Calculated properties

KSn2VF8 [P-1] / r2SCAN+U+rVV10 / ΔHf: -2.79 eV/atom